| Compound | Space group | Case | Theory | Work function [eV] |
|---|---|---|---|---|
| InMnTi<sub>2</sub> | P4/mmm | (110) surface, 6.4 Å thick film | WC | 4.1 |